DFT results

fluorite CoSi2 Σ3 (112)[1-10] symmetric tilt grain boundary with P replacing Si, solute concentration per unit boundary area: 2.89 nm⁻²
functional: r2SCAN + Landauer transport
remark: this method missed its lab check on pure metals' clean boundaries; the solute hardly binds there; the solute's site lies off the boundary plane; may not be converged
solute-induced increase in specific grain boundary resistance: 0.21 fΩ m²
resistance-area product: 1.92 fΩ m²
1 − T̄ (T̄ = mean electron transmission probability): 60.8 %
Landauer conductance per unit area: 0.3176 ×10¹⁵ S/m²

fcc Ir Σ5(001) twist GB with Si solute, solute in place of Ir, solute density per area 2.71 nm⁻²
functional: PBEsol with spin–orbit coupling + Landauer transport
remark: the same calculation in r2SCAN missed its lab check on pure metals' clean boundaries; may not be converged
solute-induced increase in specific grain boundary resistance: 0.061 fΩ m²
resistance-area product: 0.672 fΩ m²
1 − T̄ (T̄ = mean electron transmission probability): 56.4 %
Landauer conductance per unit area: 0.8386 ×10¹⁵ S/m²

Zn in the core of the Σ5 (001) CSL twist boundary in bcc Mo, solute in place of Mo, solute density per area 2.01 nm⁻²
functional: r2SCAN + Landauer transport
remark: this method missed its lab check on pure metals' clean boundaries; may not be converged
solute-induced increase in specific grain boundary resistance: 0.060 fΩ m²
resistance-area product: 1.18 fΩ m²
1 − T̄ (T̄ = mean electron transmission probability): 59.3 %
Landauer conductance per unit area: 0.5023 ×10¹⁵ S/m²

Co substituting for Al at the Σ9 (221)[1-10] symmetric tilt grain boundary in CsCl-type NiAl, 1.35 solute atoms per nm²
functional: r2SCAN + Landauer transport
remark: this method missed its lab check on pure metals' clean boundaries; a lower structure may exist; what a magnetic solute adds depends strongly on the functional; may not be converged
solute-induced increase in specific grain boundary resistance: 0.080 fΩ m²
resistance-area product: 1.19 fΩ m²
1 − T̄ (T̄ = mean electron transmission probability): 55.9 %
Landauer conductance per unit area: 0.4678 ×10¹⁵ S/m²

C at the Σ19 (331)[1-10] symmetric tilt grain boundary in fcc Cu, interstitial, 3.59 solute atoms per nm²
functional: r2SCAN + Landauer transport
remark: this method missed its lab check on pure metals' clean boundaries; may not be converged
solute-induced increase in specific grain boundary resistance: 0.144 fΩ m²
resistance-area product: 0.398 fΩ m²
1 − T̄ (T̄ = mean electron transmission probability): 31.5 %
Landauer conductance per unit area: 0.7920 ×10¹⁵ S/m²

C at the (114)[1-10] Σ9 STGB of fcc Rh, interstitial solute, 3.26×10¹⁴ atoms/cm²
functional: LAK + Landauer transport
remark: the same calculation in r2SCAN missed its lab check on pure metals' clean boundaries; may not be converged
solute-induced increase in specific grain boundary resistance: 0.129 fΩ m²
resistance-area product: 0.528 fΩ m²
1 − T̄ (T̄ = mean electron transmission probability): 55.8 %
Landauer conductance per unit area: 1.057 ×10¹⁵ S/m²

Mg substituting for Si at the (113) twin boundary in C54 TiSi2, 1.4 solute atoms per nm², with a the shortest axis and c the longest
functional: PBEsol + Landauer transport
remark: the same calculation in r2SCAN missed its lab check on pure metals' clean boundaries; may not be converged
solute-induced increase in specific grain boundary resistance: 0.15 fΩ m²
resistance-area product: 1.81 fΩ m²
1 − T̄ (T̄ = mean electron transmission probability): 52.0 %
Landauer conductance per unit area: 0.2878 ×10¹⁵ S/m²

Ru substituted on the Al site at the (211) twin boundary in CuAl2 (θ phase), solute concentration per unit boundary area: 2.71 nm⁻²
functional: LAK + Landauer transport
remark: the same calculation in r2SCAN missed its lab check on pure metals' clean boundaries; may include another fault beside the boundary; may not be converged
solute-induced increase in specific grain boundary resistance: 0.459 fΩ m²
resistance-area product: 1.41 fΩ m²
1 − T̄ (T̄ = mean electron transmission probability): 56.8 %
Landauer conductance per unit area: 0.4034 ×10¹⁵ S/m²

Cu-for-Si substitution at the (111) twin boundary of MnP-structure NiSi, solute concentration per unit boundary area: 2.63 nm⁻²
functional: PBEsol + Landauer transport
remark: the same calculation in r2SCAN missed its lab check on pure metals' clean boundaries; the solute hardly binds there; the solute's site lies off the boundary plane; may not be converged
solute-induced increase in specific grain boundary resistance: 0.13 fΩ m²
resistance-area product: 1.60 fΩ m²
1 − T̄ (T̄ = mean electron transmission probability): 49.9 %
Landauer conductance per unit area: 0.3110 ×10¹⁵ S/m²